- α-cristobalite SiO₂(101) surface with a single-silanol density of 4.9 nm⁻², reaction O-Hf(NEtMe)3* + NH3 → O-Hf(NH2)(NEtMe)2* + HNEtMe (co-reactant's ligand exchange; following O-H* + Hf(NEtMe)4 → O-Hf(NEtMe)3* + HNEtMe; the grafted Hf is bonded to one O and one OH of the surface), slab model with a 1.63 nm² lateral cell: r2SCAN+rVV10 (remark: other bonds change too) H-N distance at the transition state (a bond that the reaction forms) 1.28 Å, Hf-N distance at the transition state (a bond that the reaction forms) 2.30 Å, N-H distance at the transition state (a bond that the reaction breaks) 1.34 Å, Hf-N distance at the transition state (a bond that the reaction breaks) 2.24 Å, lower bound on the transition state's imaginary frequency 1312 cm-1